{"compound": "trigonal AlTaSi", "space_group": "P3212, #153", "method": "rev-vdW-DF2", "average DOS within approximately ±0.2 eV of the Fermi level [states/eV per atom]": 0.434}
{"compound": "Mg3RuZn8", "space_group": "P3m1", "method": "DFT-r2SCAN", "average DOS within approximately ±0.4 eV of the Fermi level [states/eV per atom]": 0.235}
{"compound": "monoclinic Pd2Co5", "space_group": "C2/m, #12", "method": "DFT-PBEsol", "average DOS within approximately ±0.2 eV of the Fermi level [states/eV per atom]": 1.035, "electron spin polarization in an energy window around EF [%]": -69.71, "Voigt–Reuss–Hill shear modulus [GPa]": 90.26, "polycrystalline Young's modulus (Hill) [GPa]": 238.7, "largest atomic spin magnetic moment [μ_B]": 1.832, "Voigt-Reuss-Hill Poisson ratio ν_VRH": 0.322}
{"compound": "ZrTiSe2Te2", "system": "As substituting for Te (site 4 of 4) in a sheet, 1 in 12", "method": "AM05", "work function Φ [eV]": 5.22}
{"compound": "Ge9Si", "space_group": "Cm", "method": "DFT-HSE06", "computed largest spacing between adjacent energy levels near the Fermi level [eV]": 0.864, "computed E_gap (HOMO-LUMO) [eV]": 0.864}
{"compound": "orthorhombic Hg2Cd4S5Te", "space_group": "C222, #21", "system": "neutral vacant cadmium site, periodic cell with 24 atoms", "method": "mBEEF", "computed largest spacing between adjacent energy levels near the Fermi level [eV]": 1.106, "computed E_gap (HOMO-LUMO) [eV]": 0.000}
{"compound": "trigonal Zr3S2Se4", "space_group": "P3m1, #156", "method": "HSE06+D3(BJ)", "computed largest spacing between adjacent energy levels near the Fermi level [eV]": 0.815, "computed E_gap (HOMO-LUMO) [eV]": 0.815}
{"compound": "In3Ga4P3As4", "space_group": "R3m", "system": "neutral In vacancy (next to 4 P), 42-atom cell", "method": "DFT-PBEsol", "remark": "doubtful: it relaxed to a cell whose proportions differ from the given one's by over 8%", "total magnetic moment per cell [μ_B]": 0.556, "largest atomic spin magnetic moment [μ_B]": 0.105}
{"compound": "rhombohedral TiZrAs2", "space_group": "R3m, #160", "system": "(11-20) slab, 7.3 Å thick layer", "method": "PET-OMat-S (machine-learned potential)", "specific surface energy [J m⁻²]": 1.29}
{"compound": "W3Ta", "system": "(010)-oriented slab, ~9 Å thick ({110} of the parent cubic lattice), outermost Ta replaced by Mo", "method": "DFT-PBEsol", "work function Φ [eV]": 4.81}
{"compound": "tetragonal Ag3Hf", "space_group": "P4/nmm, #129", "system": "(100) slab, 8.0 Å thick layer", "method": "DFT-r2SCAN", "average DOS within approximately ±0.2 eV of the Fermi level [states/eV per atom]": 0.469}
{"compound": "CuAsF5", "space_group": "C2/c", "system": "sheet, 1 layer", "method": "HSEsol", "remark": "not the ground state", "largest atomic spin magnetic moment [μ_B]": 0.819}
{"compound": "AgCu9", "space_group": "C2/m", "system": "(100) surface, 8.1 Å film", "method": "r²SCAN+D4", "remark": "doubtful", "average DOS within approximately ±0.2 eV of the Fermi level [states/eV per atom]": 0.359}
{"compound": "NaLiMgTe2", "space_group": "Cm", "method": "PET-MAD-S 1.6+D3(BJ) (machine-learned potential)", "Voigt–Reuss–Hill shear modulus [GPa]": 15.98, "polycrystalline Young's modulus (Hill) [GPa]": 39.79, "Voigt-Reuss-Hill Poisson ratio ν_VRH": 0.245, "vL (polycrystal) [km s⁻¹]": 3.529, "vt (polycrystal) [km s⁻¹]": 2.051, "elastic Debye temperature θD [K]": 225.7}
{"compound": "tetragonal CoCuCsS2", "space_group": "I-4m2, #119", "system": "(100) slab, 7.7 Å thick layer", "method": "DFT-PBEsol", "average DOS within approximately ±0.2 eV of the Fermi level [states/eV per atom]": 0.653, "largest atomic spin magnetic moment [μ_B]": 1.871}
{"compound": "rhombohedral Al2In4P3As3", "space_group": "R3, #146", "system": "neutral phosphorus antisite on the arsenic site (site 2 of 3), 24-atom cell, μi = μi(pure element)", "method": "AM05+SOC", "remark": "doubtful: it includes the strain energy of another functional's geometry", "formation enthalpy [eV]": -0.11}
{"compound": "cubic RuO2", "space_group": "Pa-3, #205", "system": "tungsten substituting for ruthenium, 1-in-8 replacement", "method": "r²SCAN+SOC", "substitution energy [eV]": -2.79}
{"compound": "tetragonal GaPd3Ca2Ge4", "space_group": "P-4m2, #115", "system": "cadmium substituting for gallium, 1-in-4 replacement", "method": "BEEF-vdW", "average DOS within approximately ±0.4 eV of the Fermi level [states/eV per atom]": 0.403}
{"compound": "La3Ir7Pt2", "space_group": "C2/m", "method": "optB88-vdW", "average DOS within approximately ±0.4 eV of the Fermi level [states/eV per atom]": 0.804}
{"compound": "monoclinic Al4NiSc", "space_group": "P21/m, #11", "system": "(110) slab, 11.4 Å thick layer", "method": "BEEF-vdW", "average DOS within approximately ±0.2 eV of the Fermi level [states/eV per atom]": 0.464}
{"compound": "orthorhombic AuPt2Ca3", "space_group": "Cmmm, #65", "system": "(010) slab, 14.7 Å thick layer", "method": "DFT-r2SCAN", "work function Φ [eV]": 2.63}
{"compound": "α-Ta2C", "system": "lead substituting for tantalum, 1-in-18 replacement", "method": "DFT (LDA)", "remark": "doubtful: it includes the strain energy of another functional's geometry", "substitution energy [eV]": 4.94}
{"compound": "monoclinic H2V2O5", "space_group": "C2/m, #12", "system": "(100) slab, 6.0 Å thick layer", "method": "r²SCAN+D3(BJ)", "largest atomic spin magnetic moment [μ_B]": 0.847}
{"compound": "orthorhombic BiRh4Sr2Sb3", "space_group": "C222, #21", "method": "DFT (LDA)", "average DOS within approximately ±0.4 eV of the Fermi level [states/eV per atom]": 0.699}